DFT results

Within PBEsol ΔSCF on r2SCAN geometries, gallium substituting for aluminum neighboring calcium substituting for aluminum in α-Al2O3 (space group No. 167) (charge -1, atom: Ca with 6 O at 2.08 to 2.29 Å, part of the defect) (remark: such values missed their lab check, which had only other elements) is found to have a Ca 2p core-level shift with respect to Ca_Al in the -1 charge state of 0.02 eV.
The fluorine self-interstitial neighboring oxygen substituting for fluorine in cubic CaF2 (space group No. 225) (charge 0, atom: Ca with 7 F at 2.29 to 2.34 Å and 1 O at 2.67 Å, 2.7 Å from the defect) was studied in r2SCAN ΔSCF (remark: such values missed their lab check, which had only other elements; the ground state's spin is unsure), where its Ca 2p binding energy shift with respect to the pristine bulk equals 0.22 eV, its initial-state contribution to the Ca 2p core-level shift relative to the perfect crystal equals 0.26 eV and its final-state term of the Ca 2p CLS (referenced to the defect-free bulk) equals -0.04 eV.